Compound & Space group & Theory & Result \\
\hline
tetragonal Ca$_{4}$SbAsBr$_{2}$ & No. 119 & DFT (r2SCAN) & theoretical smallest direct gap 1.713 eV \\
InGaTe2 & I222 & DFT (r2SCAN) & volume 31.0 Å³ per atom \\